The reaction OctPO3H2 → C8H18O3P* + H* (by O-H scission, opening one of the surface's Si-O bonds; OctPO3H2 = octylphosphonic acid) on SiOCH, modeled as methylated amorphous SiO2 with 2.8 Si-CH3 and 1.4 OH per nm² (in-plane cell area 2.90 nm², pressure of the gas 10 Pa) was studied in transition-state theory on r²SCAN+rVV10 (remark: this method missed its lab check on sticking probabilities; one patch of a glass that a learned potential made; the product can fall back, so it assumes a further step that takes 1 s; the slab may have a lower form; with estimated vibrations), where its log10(net TOF / s⁻¹) at 150 °C, without competing reactions equals -15.6, its log10(net TOF / s⁻¹) at 250 °C, without competing reactions equals -15.9, its log10(net TOF / s⁻¹) at 350 °C, without competing reactions equals -16.2 and its log10(net TOF / s⁻¹) at 450 °C, without competing reactions equals -16.5.

The reaction [C6H5S]* + Ru(tmm)(CO)3 → [C6H5S]Ru(tmm)(CO)2* + CO (Ru(tmm)(CO)3 = tricarbonyl(trimethylenemethane)ruthenium) at a full inhibitor layer of benzenethiol (bound by PhSH + NH2* → C6H5S* + NH3; 3.4 per nm²) on NH2/NH-terminated amorphous Si3N4 (4.3 NH2/nm², 4.3 NH/nm²) (in-plane cell area 1.16 nm², pressure of the gas 10 Pa) was studied in transition-state theory on HSE06-D3(BJ)//r²SCAN+rVV10 (remark: not checked against measurements; a higher saddle may lie on the way; an unconfirmed saddle; its edge-sharing tetrahedra may be unusually reactive; one patch of a glass that a learned potential made; the slab has a lower form; with estimated vibrations), where its log10(net TOF / s⁻¹) at 150 °C, without competing reactions equals -32.7, its log10(net TOF / s⁻¹) at 250 °C, without competing reactions equals -26.5 and its log10(net TOF / s⁻¹) at 350 °C, without competing reactions equals -22.3.